DFT results

According to MS0, Ag2Al (space group Pmmn) (-0.5% biaxial strain in the (001) plane) has a density of states within about 0.2 eV of the Fermi energy of 0.306 states/eV per atom.
According to vdW-DF3-opt2, WC-type tantalum(III) nitride (biaxial ε_∥ = -1.2%, (10-10) plane) has a density of states within about 0.2 eV of the Fermi energy of 0.030 states/eV per atom, a ΔE vs. the undeformed cell of 7.939 meV/atom and an average in-plane stress (σ_xx + σ_yy)/2 (tensile > 0) of -10.00 GPa.
According to HLE17, AuSrO2 (space group Cmmm) has a density of states within about 0.2 eV of the Fermi energy of 0.123 states/eV per atom.
At the LAK level, Al2Ni2LaMg (space group P-3m1) shows a density of states within about 0.2 eV of the Fermi energy of 0.603 states/eV per atom.
At the DFT (LDA) level, Hf4MgN2S (space group P-6m2) shows a density of states within about 0.2 eV of the Fermi energy of 0.384 states/eV per atom.
At the DFT (r2SCAN) level, VCu3 (space group Pm-3m) shows a density of states within about 0.2 eV of the Fermi energy of 0.538 states/eV per atom, a Fermi-surface average of v_F of 3.837 10⁵ m/s, a degree of spin polarisation around E_F of -8.25 %, an elastic stiffness constant C11 of 170.1 GPa, an elastic stiffness constant C12 of 129.2 GPa and an elastic stiffness constant C44 of 77.89 GPa.
At the hybrid DFT (HSE06) level, scandium monotelluride (space group P6_3/mmc) (biaxial ε_∥ = +1%, (0001) plane) shows a density of states within about 0.2 eV of the Fermi energy of 0.427 states/eV per atom, a ΔE vs. the undeformed cell of 1.314 meV/atom and an average in-plane stress (σ_xx + σ_yy)/2 (tensile > 0) of 0.830 GPa.
At the DFT (r2SCAN) level, YNi2In (space group P63/mmc) shows a density of states within about 0.2 eV of the Fermi energy of 0.658 states/eV per atom.
At the WC level, Zn3Sr2Ge5 (space group P-4m2) (remark: doubtful) shows a density of states within about 0.2 eV of the Fermi energy of 0.344 states/eV per atom.
At the WC level, CrB-type yttrium monosilicide shows a density of states within about 0.2 eV of the Fermi energy of 0.532 states/eV per atom and a Fermi-surface average of v_F of 4.393 10⁵ m/s.
According to DFT (PBEsol), Ni8Nb (space group I4/mmm) has a density of states within about 0.2 eV of the Fermi energy of 1.309 states/eV per atom, a degree of spin polarisation around E_F of -17.34 % and a maximum atom-resolved spin moment of 0.116 μ_B.
According to DFT (LDA), GaInNb4C2 (space group P-6m2) has a density of states within about 0.2 eV of the Fermi energy of 0.441 states/eV per atom.
At the WC level, TiCoGe (space group P-62m) shows a density of states within about 0.2 eV of the Fermi energy of 0.811 states/eV per atom, a degree of spin polarisation around E_F of 7.28 % and a maximum atom-resolved spin moment of 0.146 μ_B.
According to hybrid DFT (HSE06), WC-type niobium(III) nitride (+3% shear, axes [0001] and [11-20]) has a density of states within about 0.2 eV of the Fermi energy of 0.027 states/eV per atom.
According to hybrid DFT (HSE06), tetragonal yttrium disilicide has a density of states within about 0.2 eV of the Fermi energy of 0.270 states/eV per atom.
At the WC level, BiPd6Sc (space group P4/mmm) shows a density of states within about 0.2 eV of the Fermi energy of 0.310 states/eV per atom.
According to AM05, Co3ZrGe2Si2 (space group Pm) has a density of states within about 0.2 eV of the Fermi energy of 0.665 states/eV per atom.
According to DFT (r2SCAN), FeSc5Te4 (space group I4/m) (P = 0.5 GPa) has a density of states within about 0.2 eV of the Fermi energy of 0.491 states/eV per atom, a degree of spin polarisation around E_F of 74.42 % and a maximum atom-resolved spin moment of 0.427 μ_B.
According to r2SCAN-L, InCd3 (space group Pm-3m) (biaxial ε_∥ = +2.4%, (001) plane) has a density of states within about 0.2 eV of the Fermi energy of 0.384 states/eV per atom, a Fermi-surface average of v_F of 12.88 10⁵ m/s and an average in-plane stress (σ_xx + σ_yy)/2 (tensile > 0) of 1.620 GPa.
According to PBEsol+D3(BJ), Al (space group Fm-3m) has a density of states within about 0.2 eV of the Fermi energy of 0.374 states/eV per atom and a Fermi-surface average of v_F of 14.80 10⁵ m/s.
According to DFT (r2SCAN), PdCo4Fe3 (space group Pm) has a density of states within about 0.2 eV of the Fermi energy of 0.697 states/eV per atom, a degree of spin polarisation around E_F of -62.40 % and a maximum atom-resolved spin moment of 2.909 μ_B.
At the DFT (r2SCAN) level, V5Se2S2 (space group C2/m) (+1.2% biaxial strain in the (001) plane) shows a density of states within about 0.2 eV of the Fermi energy of 0.662 states/eV per atom, a ΔE vs. the undeformed cell of 3.303 meV/atom and an average in-plane stress (σ_xx + σ_yy)/2 (tensile > 0) of 2.829 GPa.
According to MS-PBEl, W2Sr2N5 (space group C2/m) has a density of states within about 0.2 eV of the Fermi energy of 0.147 states/eV per atom.
According to hybrid DFT (HSE06), hexagonal WC (space group P-6m2) (-2.4% uniaxial strain along [1-100]) has a density of states within about 0.2 eV of the Fermi energy of 0.082 states/eV per atom, a ΔE vs. the undeformed cell of 13.93 meV/atom and a uniaxial stress (+ tensile, − compressive) of -18.21 GPa.
At the vdW-DF3-opt1 level, PrMo2Si2C (space group P4/mmm) (-1.5% biaxial strain in the (001) plane) shows a density of states within about 0.2 eV of the Fermi energy of 0.528 states/eV per atom, a ΔE vs. the undeformed cell of 10.31 meV/atom and an average in-plane stress (σ_xx + σ_yy)/2 (tensile > 0) of -6.922 GPa.
At the optB88-vdW level, BaCa2Zn2CdSn (space group R3m) shows a density of states within about 0.2 eV of the Fermi energy of 0.657 states/eV per atom.
At the DFT (r2SCAN) level, SnPt4Sr2GeSi2 (space group P-4m2) shows a density of states within about 0.2 eV of the Fermi energy of 0.400 states/eV per atom.
At the vdW-DF3-opt1 level, Pd7Cd (space group Fm-3m) shows a density of states within about 0.2 eV of the Fermi energy of 1.456 states/eV per atom.
At the TPSS level, Cd3MgO4 (space group Pmmm) (biaxial ε_∥ = +3%, (001) plane) shows a density of states within about 0.2 eV of the Fermi energy of 0.072 states/eV per atom.
According to PBEsol+SOC, beta-uranium disilicide (space group P6/mmm) (+3% biaxial strain in (10-10), no Poisson relaxation) has a density of states within about 0.2 eV of the Fermi energy of 1.885 states/eV per atom, a maximum atom-resolved spin moment of 1.085 μ_B and a highest atom-resolved orbital moment m_L in absolute value of 1.596 μ_B.
At the r2SCAN+D3(BJ) level, mercury oxide (space group P6_3mc) (remark: doubtful: it relaxed to a cell whose proportions differ from the given one's by over 8%) shows a density of states within about 0.2 eV of the Fermi energy of 0.183 states/eV per atom, a Fermi-surface average of v_F of 1.695 10⁵ m/s and a ΔE (vs. Pnma phase) of 137.1 meV/atom.
At the TM level, Cu2SnTe3 (space group Imm2) (+1.5% biaxial strain in the (010) plane) shows a density of states within about 0.2 eV of the Fermi energy of 0.130 states/eV per atom.